crystal	symmetry	case	functional	density of states within about 0.4 eV of the Fermi level [states/eV per atom]
hexagonal MgNi	#194	-	MGGAC	0.691
monoclinic Ta2W2S7Se	#8	Sb incorporated on the S sublattice (SbS) (site 7 of 7), 1 out of 21	r²SCAN	0.315
BaPd2PSb	I4/mmm	neutral Pd vacancy (next to 4 Sb), 30-atom cell	r²SCAN+SOC	0.406
rhombohedral Ge7Si4C3	#160	neutral Ge vacancy (VGe) (site 2 of 7), cell size N_atoms = 42	BEEF-vdW	0.132